Computed values

Formula; Space group; Case; Functional; Change in net spin moment caused by a single vacancy [μ_B]
Hf4TiN4; I4/m; neutral N vacancy; r²SCAN; -1.31
Mg₆SiO₈; Fm3̄m, no. 225; neutral Si vacancy (VSi); r²SCAN; 4
SrGe(BO3)2; R-3; neutral O vacancy; r²SCAN; 0.00
HfTi₅N₅; Cm, no. 8; neutral N vacancy (VN); r²SCAN; 0.00
Sc₃AlO₆; R3̄, no. 148; neutral O vacancy (VO); r²SCAN; 0.00
Li₃UO₄; I4/mmm, no. 139; neutral O vacancy (VO); r2SCAN+U; 2
Mo₃N₂; C2/m, no. 12; neutral N vacancy (VN); r²SCAN; 0.00
Ba₄Hf₃O₁₀; I4/mmm, no. 139; neutral Hf vacancy (VHf); r²SCAN; 0.00
KInTe₂; I4/mcm, no. 140; neutral In vacancy (VIn); r2SCAN+rVV10; 1
Cu₂MgSiTe₄; I4̄2m, no. 121; neutral Cu vacancy (VCu); r2SCAN+rVV10; 0.00
BiSbTe₃; R3m, no. 160; neutral Sb vacancy (VSb); r2SCAN+rVV10; 0.00
TlAg₂AlTe₄; I4̄, no. 82; neutral Te vacancy (VTe); r2SCAN+rVV10; 0.00